## interstitial S in the subsurface of Si-terminated PtSi(011), lattice parameters ordered b < a < c, 1.3 atoms nm⁻² S, minimum-energy site at most 2.37 Å deep
rev-vdW-DF2 results
remark: a host atom moved far off its site; metastable, as a structure with a displaced host atom lies lower
S z-coordinate relative to the top atoms of the clean slab (positive towards vacuum): -1.65 Å
minimum S–Si interatomic distance: 2.11 Å
minimum S–Pt interatomic distance: 2.31 Å
S Bader charge: -0.71 e

## transition state for S diffusion into Si-terminated TaSi2(10-12), θ_S = 1.0 atoms/nm², between the lowest energy minima in the depth ranges 0–2.15 Å and 2.15–4.3 Å
rev-vdW-DF2 results
remark: the saddle leads to a state with a displaced host atom
S z-coordinate relative to the top atoms of the clean slab (positive towards vacuum): -3.67 Å
minimum S–Si interatomic distance: 2.19 Å
minimum S–Ta interatomic distance: 2.24 Å
S Bader charge: -1.29 e